crystal	symmetry	case	functional	surface energy per unit area [J/m^2]
SnSe2	Fd-3m, no. 227	(001) surface, thickness t = 8.3 Å	PET-OMAD-S (machine-learned potential)	0.30